First-principles data

Within PET-OMat-S (machine-learned potential), AlMo2Mn in F-43m, cubic (remark: not the ground state; without LO-TO splitting) is found to have a highest Γ-point phonon frequency of 318 cm⁻¹.
BaAl2ZrO6 in R32, rhombohedral was studied in MACE-MPA-0 (machine-learned potential) (remark: without LO-TO splitting), where its highest Γ-point phonon frequency equals 730 cm⁻¹.